Simulation summary

With r2SCAN meta-GGA, we obtain for W2Cr3Si in R-3m an interband ε2 at 3 eV of 22 and an interband ε2 at 5 eV of 15.

With r2SCAN meta-GGA, we obtain for orthorhombic Y2CuGe in Amm2, #38 an interband ε2 at 0.5 eV of 38, an interband ε2 at 0.75 eV of 22, an interband ε2 at 1 eV of 22, an interband ε2 at 1.25 eV of 26, an interband ε2 at 1.5 eV of 16 and an interband ε2 at 2 eV of 16.

With r2SCAN meta-GGA, we obtain for hexagonal Zr3NiIrAuZn3 in P-6, #174 an interband ε2 at 3 eV of 13 and an interband ε2 at 5 eV of 8.9.

With r2SCAN meta-GGA, we obtain for tetragonal Sc2ZrRh5B2 in P4/mbm, #127 an interband ε2 at 0.5 eV of 55, an interband ε2 at 0.75 eV of 50, an interband ε2 at 1 eV of 29, an interband ε2 at 1.25 eV of 22, an interband ε2 at 1.5 eV of 19 and an interband ε2 at 2 eV of 16.

Calculations on tetragonal YMg4Ga2 in P4_2/mnm, #136 with r2SCAN meta-GGA yield an interband ε2 at 3 eV of 15 and an interband ε2 at 5 eV of 4.4.

Calculations on tetragonal Nb2RuPd in P4/mmm, #123 with r2SCAN meta-GGA yield an interband ε2 at 0.5 eV of 87, an interband ε2 at 0.75 eV of 36, an interband ε2 at 1 eV of 26, an interband ε2 at 1.25 eV of 26, an interband ε2 at 1.5 eV of 27 and an interband ε2 at 2 eV of 34.

Calculations on tetragonal Ag3SiSe4 in I-42m, #121 with r2SCAN+rVV10 yield an interband ε2 at 0.5 eV of 13, an interband ε2 at 0.75 eV of 12, an interband ε2 at 1 eV of 7.9, an interband ε2 at 1.25 eV of 2.7, an interband ε2 at 1.5 eV of 1.2 and an interband ε2 at 2 eV of 0.76.

With r2SCAN meta-GGA, we obtain for Hf2ZrIr in Cmcm an interband ε2 at 3 eV of 15 and an interband ε2 at 5 eV of 11.

With r2SCAN meta-GGA, we obtain for tetragonal V2WMn3 in P4/mmm, #123 an interband ε2 at 3 eV of 22 and an interband ε2 at 5 eV of 12.

Calculations on tetragonal Rh2HfGe in I4/mmm, #139 with r2SCAN meta-GGA yield an interband ε2 at 3 eV of 22 and an interband ε2 at 5 eV of 15.

With r2SCAN meta-GGA, we obtain for orthorhombic PuNi in Cmcm, #63 an interband ε2 at 0.5 eV of 55, an interband ε2 at 0.75 eV of 43, an interband ε2 at 1 eV of 32, an interband ε2 at 1.25 eV of 33, an interband ε2 at 1.5 eV of 32 and an interband ε2 at 2 eV of 24.

With r2SCAN meta-GGA, we obtain for CaLa2Ag2Al7 in R-3m an interband ε2 at 0.5 eV of 42, an interband ε2 at 0.75 eV of 39, an interband ε2 at 1 eV of 34, an interband ε2 at 1.25 eV of 35, an interband ε2 at 1.5 eV of 36 and an interband ε2 at 2 eV of 29.

With r2SCAN meta-GGA, we obtain for hexagonal Ti2AlO in P6_3/mmc, #194 an interband ε2 at 3 eV of 11 and an interband ε2 at 5 eV of 9.1.

Calculations on Y4N3F in Cmmm with r2SCAN meta-GGA yield an interband ε2 at 0.5 eV of 13, an interband ε2 at 0.75 eV of 8.1, an interband ε2 at 1 eV of 12, an interband ε2 at 1.25 eV of 10, an interband ε2 at 1.5 eV of 7.2 and an interband ε2 at 2 eV of 2.4.

With r2SCAN+rVV10, we obtain for La2YBi3 in I4/mmm an interband ε2 at 3 eV of 13 and an interband ε2 at 5 eV of 10.

Calculations on orthorhombic Y2Pd3Ge5 in Ibam, #72 with r2SCAN meta-GGA yield an interband ε2 at 0.5 eV of 82, an interband ε2 at 0.75 eV of 55, an interband ε2 at 1 eV of 34, an interband ε2 at 1.25 eV of 28, an interband ε2 at 1.5 eV of 25 and an interband ε2 at 2 eV of 19.

Calculations on tetragonal YRh2IrC in P4/mmm, #123 with r2SCAN meta-GGA yield an interband ε2 at 3 eV of 17 and an interband ε2 at 5 eV of 11.

Calculations on tetragonal IrCu2Zn in P4/mmm, #123 with r2SCAN meta-GGA yield an interband ε2 at 3 eV of 14 and an interband ε2 at 5 eV of 6.5.

Calculations on tetragonal TiNiRhGa in I-4m2, #119 with r2SCAN meta-GGA yield an interband ε2 at 3 eV of 21 and an interband ε2 at 5 eV of 10.

With r2SCAN meta-GGA, we obtain for tetragonal Rh2NbGa in I4/mmm, #139 an interband ε2 at 3 eV of 26 and an interband ε2 at 5 eV of 12.

With r2SCAN meta-GGA, we obtain for orthorhombic SrPd5As2 in Immm, #71 an interband ε2 at 0.5 eV of 86, an interband ε2 at 0.75 eV of 37, an interband ε2 at 1 eV of 22, an interband ε2 at 1.25 eV of 16, an interband ε2 at 1.5 eV of 14 and an interband ε2 at 2 eV of 14.

With r2SCAN meta-GGA, we obtain for orthorhombic HfTi2S in Cmcm, #63 an interband ε2 at 0.5 eV of 60, an interband ε2 at 0.75 eV of 51, an interband ε2 at 1 eV of 38, an interband ε2 at 1.25 eV of 32, an interband ε2 at 1.5 eV of 28 and an interband ε2 at 2 eV of 20.

With r2SCAN meta-GGA, we obtain for tetragonal HfTi5Zn4 in P4/mmm, #123 an interband ε2 at 0.5 eV of 53, an interband ε2 at 0.75 eV of 45, an interband ε2 at 1 eV of 34, an interband ε2 at 1.25 eV of 31, an interband ε2 at 1.5 eV of 28 and an interband ε2 at 2 eV of 21.

With r2SCAN+rVV10, we obtain for rhombohedral LaAuSnS in R-3m, #166 an interband ε2 at 0.5 eV of 10, an interband ε2 at 0.75 eV of 9.3, an interband ε2 at 1 eV of 10, an interband ε2 at 1.25 eV of 22, an interband ε2 at 1.5 eV of 14 and an interband ε2 at 2 eV of 11.

Calculations on hexagonal LaZnSn in P-6m2, #187 with r2SCAN meta-GGA yield an interband ε2 at 0.5 eV of 1.6, an interband ε2 at 0.75 eV of 2.8, an interband ε2 at 1 eV of 9.5, an interband ε2 at 1.25 eV of 19, an interband ε2 at 1.5 eV of 34 and an interband ε2 at 2 eV of 12.

Calculations on tetragonal CaLaNiO4 in I4mm, #107 with r2SCAN+U yield an interband ε2 at 3 eV of 1.5 and an interband ε2 at 5 eV of 0.87.

With r2SCAN meta-GGA, we obtain for tetragonal LaAg2Al2 in P4/nmm, #129 an interband ε2 at 0.5 eV of 63, an interband ε2 at 0.75 eV of 39, an interband ε2 at 1 eV of 24, an interband ε2 at 1.25 eV of 20, an interband ε2 at 1.5 eV of 16 and an interband ε2 at 2 eV of 15.

Calculations on trigonal TaHS in P-3m1, #164 with r2SCAN+rVV10 yield an interband ε2 at 3 eV of 9.9 and an interband ε2 at 5 eV of 11.

With r2SCAN meta-GGA, we obtain for tetragonal BaIrGe3 in I4mm, #107 an interband ε2 at 0.5 eV of 41, an interband ε2 at 0.75 eV of 46, an interband ε2 at 1 eV of 37, an interband ε2 at 1.25 eV of 40, an interband ε2 at 1.5 eV of 29 and an interband ε2 at 2 eV of 12.

Calculations on HfZr5 in P-62m with r2SCAN meta-GGA yield an interband ε2 at 0.5 eV of 35, an interband ε2 at 0.75 eV of 56, an interband ε2 at 1 eV of 42, an interband ε2 at 1.25 eV of 37, an interband ε2 at 1.5 eV of 38 and an interband ε2 at 2 eV of 29.

With r2SCAN meta-GGA, we obtain for orthorhombic Sr3Pt4As4 in Pmmm, #47 an interband ε2 at 3 eV of 8.5 and an interband ε2 at 5 eV of 7.0.

Calculations on hexagonal FeCoP in P-62m, #189 with r2SCAN meta-GGA yield an interband ε2 at 3 eV of 17 and an interband ε2 at 5 eV of 8.1.